First-principles data

crystal	symmetry	functional	result	lab value
InLiRb<sub>2</sub>P<sub>2</sub>	Ibam	HSE06 hybrid DFT	theoretical smallest direct band-gap energy E<sub>g</sub>,dir 2.02 eV; theoretical band gap including spin-orbit coupling 1.94 eV	-
Na3Np2PuS6	C2/m	HSE06 hybrid DFT	theoretical smallest direct band-gap energy E<sub>g</sub>,dir 1.66 eV	-
RbHPO3F	P21/c	HSE06 hybrid DFT	theoretical smallest direct band-gap energy E<sub>g</sub>,dir 7.15 eV; theoretical band gap including spin-orbit coupling 7.15 eV	-
C<sub>12</sub>H<sub>4</sub>B<sub>2</sub>Br<sub>2</sub>Cl<sub>4</sub>	C2/c	HSE06 hybrid DFT	theoretical smallest direct band-gap energy E<sub>g</sub>,dir 2.69 eV; theoretical band gap including spin-orbit coupling 2.69 eV	-
Zn<sub>3</sub>Ga<sub>2</sub>Se<sub>6</sub>O<sub>18</sub>	P2<sub>1</sub>/c	HSE06 hybrid DFT	theoretical smallest direct band-gap energy E<sub>g</sub>,dir 5.65 eV; theoretical band gap including spin-orbit coupling 5.58 eV	-
Fe<sub>4</sub>O<sub>3</sub>F<sub>5</sub>	Cmcm	HSE06 hybrid DFT	theoretical smallest direct band-gap energy E<sub>g</sub>,dir 1.61 eV	-
AlLaF<sub>6</sub>	Fm-3m	HSE06 hybrid DFT	theoretical smallest direct band-gap energy E<sub>g</sub>,dir 9.27 eV; theoretical band gap including spin-orbit coupling 9.23 eV	-
calcium zirconate (CaZrO<sub>3</sub>)	P4/mbm	HSE06 hybrid DFT	theoretical smallest direct band-gap energy E<sub>g</sub>,dir 4.88 eV; theoretical band gap including spin-orbit coupling 4.83 eV	-
C<sub>10</sub>H<sub>6</sub>N<sub>8</sub>	P2<sub>1</sub>/c	HSE06 hybrid DFT	theoretical smallest direct band-gap energy E<sub>g</sub>,dir 2.81 eV; theoretical band gap including spin-orbit coupling 2.79 eV	-
Ta<sub>2</sub>Lu<sub>2</sub>O<sub>7</sub>Cl<sub>2</sub>	C2/m	r2SCAN meta-GGA	theoretical smallest direct band-gap energy E<sub>g</sub>,dir 3.70 eV; theoretical band gap including spin-orbit coupling 3.55 eV	-
YbCaRb<sub>2</sub>Sb<sub>2</sub>	P-4m2	HSE06 hybrid DFT	theoretical smallest direct band-gap energy E<sub>g</sub>,dir 1.97 eV; theoretical band gap including spin-orbit coupling 1.37 eV; theoretical lowest direct bandgap including spin-orbit interaction 1.39 eV	-
Ba2Pb3O8	C2/m	HSE06 hybrid DFT	theoretical smallest direct band-gap energy E<sub>g</sub>,dir 2.72 eV; theoretical band gap including spin-orbit coupling 2.48 eV; theoretical lowest direct bandgap including spin-orbit interaction 2.72 eV	-
Fr2PoCl6	Fm-3m	r2SCAN+rVV10	theoretical smallest direct band-gap energy E<sub>g</sub>,dir 3.76 eV; theoretical band gap including spin-orbit coupling 2.50 eV; theoretical lowest direct bandgap including spin-orbit interaction 2.81 eV	-
Tl2RuCl6	I4/mmm	HSE06 hybrid DFT	theoretical smallest direct band-gap energy E<sub>g</sub>,dir 1.55 eV	-
SrHAsO<sub>4</sub>·H<sub>2</sub>O	Pbca	HSE06 hybrid DFT	theoretical smallest direct band-gap energy E<sub>g</sub>,dir 6.17 eV; theoretical band gap including spin-orbit coupling 6.16 eV	-
anti-Ruddlesden-Popper Ba4Sb2O	I4/mmm	HSE06 hybrid DFT	theoretical smallest direct band-gap energy E<sub>g</sub>,dir 1.16 eV; theoretical band gap including spin-orbit coupling 0.95 eV; theoretical lowest direct bandgap including spin-orbit interaction 0.95 eV	-
PaLiKTe<sub>3</sub>	Cmcm	HSE06 hybrid DFT	theoretical smallest direct band-gap energy E<sub>g</sub>,dir 2.36 eV	-
Pu<sub>2</sub>PbCs<sub>3</sub>O<sub>9</sub>	Cm	HSE06 hybrid DFT	theoretical smallest direct band-gap energy E<sub>g</sub>,dir 2.15 eV	-
AuAgCs<sub>2</sub>H<sub>6</sub>	I4/mmm	HSE06 hybrid DFT	theoretical smallest direct band-gap energy E<sub>g</sub>,dir 3.47 eV; theoretical band gap including spin-orbit coupling 3.27 eV; theoretical lowest direct bandgap including spin-orbit interaction 3.49 eV	-
MnGa2Se3S	P1	r2SCAN meta-GGA	theoretical smallest direct band-gap energy E<sub>g</sub>,dir 2.18 eV	-
HgSrBaSb<sub>2</sub>	Cmc2<sub>1</sub>	HSE06 hybrid DFT	theoretical smallest direct band-gap energy E<sub>g</sub>,dir 0.60 eV; theoretical band gap including spin-orbit coupling 0.41 eV; theoretical lowest direct bandgap including spin-orbit interaction 0.41 eV	-
MoBaTeO<sub>5</sub>F<sub>2</sub>	P2<sub>1</sub>/c	HSE06 hybrid DFT	theoretical smallest direct band-gap energy E<sub>g</sub>,dir 3.90 eV; theoretical band gap including spin-orbit coupling 3.89 eV; theoretical lowest direct bandgap including spin-orbit interaction 3.89 eV	-
Zr<sub>2</sub>ON<sub>2</sub>	P1	HSE06 hybrid DFT	theoretical smallest direct band-gap energy E<sub>g</sub>,dir 2.96 eV; theoretical band gap including spin-orbit coupling 2.78 eV	-
C<sub>13</sub>H<sub>15</sub>Cl<sub>2</sub>NO<sub>3</sub>Ru	P-1	HSE06 hybrid DFT	theoretical smallest direct band-gap energy E<sub>g</sub>,dir 3.99 eV; theoretical band gap including spin-orbit coupling 3.90 eV	-
CaRbSb	P4/nmm	HSE06 hybrid DFT	theoretical smallest direct band-gap energy E<sub>g</sub>,dir 2.39 eV; theoretical band gap including spin-orbit coupling 2.18 eV; theoretical lowest direct bandgap including spin-orbit interaction 2.23 eV	-
YMnO3	P21/c	HSE06 hybrid DFT	theoretical smallest direct band-gap energy E<sub>g</sub>,dir 3.19 eV	YMnO3 (hexagonal, P63cm): optical gap = 1.28 eV (single crystal, 298 K, absorption edge)
C<sub>13</sub>H<sub>15</sub>N<sub>3</sub>S	Cc	HSE06 hybrid DFT	theoretical smallest direct band-gap energy E<sub>g</sub>,dir 3.62 eV; theoretical band gap including spin-orbit coupling 3.59 eV	-
BaKI<sub>2</sub>Br	Cmcm	HSE06 hybrid DFT	theoretical smallest direct band-gap energy E<sub>g</sub>,dir 4.62 eV; theoretical band gap including spin-orbit coupling 4.25 eV; theoretical lowest direct bandgap including spin-orbit interaction 4.49 eV	-
NaWCl6	C2/c	HSE06 hybrid DFT	theoretical smallest direct band-gap energy E<sub>g</sub>,dir 1.40 eV	-
Ba2MnHfO6	Fm-3m	HSE06 hybrid DFT	theoretical smallest direct band-gap energy E<sub>g</sub>,dir 3.52 eV; theoretical band gap including spin-orbit coupling 3.49 eV	-
TeSe<sub>5</sub>	C2	GW (G0W0 from r2SCAN)	theoretical smallest direct band-gap energy E<sub>g</sub>,dir 1.50 eV; VBM quasiparticle weight Z 0.74; QP renormalization factor Z<sub>CBM</sub> 0.75; theoretical band gap including spin-orbit coupling 1.33 eV; theoretical lowest direct bandgap including spin-orbit interaction 1.38 eV	-
AlAg<sub>2</sub>GeS<sub>4</sub>	I-4	HSE06 hybrid DFT	theoretical smallest direct band-gap energy E<sub>g</sub>,dir 0.85 eV	-